Calculated properties

Formula & Space group & System & Theory & Result \\
\hline
S2 Se2 V1 W1 & P3m1 & neutral Se-site vacancy (v$_{Se}$) (site 2 of 4), 36-atom cell & rVV10 & N(E) within ~0.4 eV of E$_{F}$ 0.288 states/eV per atom; spin polarisation near the Fermi level -33.19 %; total spin moment per cell 5.243 Bohr magnetons; highest spin magnetic moment among all atomic sites 0.845 Bohr magnetons \\
IrCu & No. 12 & (010) surface plane, 8.0 Å thick film & DFT-r2SCAN & work function Φ 4.66 eV \\
BiTeSe4 & P-1 & Ge substituting for Bi, 1 in 6 & DFT (LDA) & N(E) within ~0.4 eV of E$_{F}$ 0.501 states/eV per atom \\
ordered In$_{0.25}$Al$_{0.75}$Sb & No. 160 & - & DFT-HSE06 & calculated smallest valence-to-conduction band gap at the same k-point 1.460 eV \\